DFT results

crystal; symmetry; functional; softest optical mode frequency at q = 0 (negative if unstable) [cm^-1]; average ε∞; long-wavelength index of refraction (isotropic average)
Mg2SnZn2Te5; Imm2; DFT (PBEsol); 21.85; 8.414; 2.901